DFT results

- orthorhombic Al3BP3As in No. 25: r2SCAN lattice constant a 3.708 Å, lattice constant b 7.514 Å, lattice constant c 5.337 Å, density 2.899 g/cm³, mean distance to the nearest neighbour 2.210 Å, shortest distance from B to its first shell of neighbours 2.014 Å
- rhombohedral ZnSiS3 in No. 148: LDA (remark: doubtful: it relaxed to a cell whose proportions differ from the given one's by over 8%) mean electron effective mass 0.44 electron masses
- monoclinic BaGeAs2O8 in No. 12, +1% (001) biaxial strain: SevenNet-l3i5+D3(BJ) (machine-learned potential) (remark: without LO-TO splitting) highest zone-center phonon frequency 878 cm⁻¹
- orthorhombic strontium metaniobate in No. 55: PBEsol bulk modulus 123 GPa
- tetragonal SrZn4 in No. 139: HSE06 volume 20.4 Å³ per atom
- antiperovskite Gd3AlC, (001) plane strained biaxially by -3.6%, remaining dimensions unchanged: PBEsol+U density of states within about 0.2 eV of the Fermi level 0.563 states/eV per atom, spin polarisation near the Fermi level -17.20 %, largest spin moment on one atom 6.918 μB, energy relative to the unstrained cell 40.76 meV/atom, mean in-plane stress, positive in tension -8.167 GPa
- LiInTe2 in P3m1: PET-OMat-S (machine-learned potential) (remark: without LO-TO splitting) highest zone-center phonon frequency 296 cm⁻¹
- tetragonal TaRu3AlZn in No. 139: HSE06 theoretical band gap 0.00 eV